Compound  Space group  Theory  Volume [Å³ per atom]
orthorhombic Au2Ca6Si9  No. 42  r²SCAN  22.0